Calculated properties

Pd adsorbed on free-standing monolayer 1T-PtSe2 was studied in HSE06 (remark: such sites, shapes and spins missed their lab check), where its height of the Pd atom above the sheet's outer atomic plane (charge 0) equals 1.46 Å, its Bader charge of the Pd atom (charge 0) equals 0.06 e, its net spin moment (charge -1) equals 1 μB, its distance from the Pd atom to its nearest neighbour, Se (charge -1) equals 2.55 Å, its height of the Pd atom above the sheet's outer atomic plane (charge -1) equals 1.57 Å and its Bader charge of the Pd atom (charge -1) equals -0.02 e.